DFT results

Compound  Space group  Functional  Compression modulus [GPa]
monoclinic Ag8 Sn3  P21/m  r2SCAN  86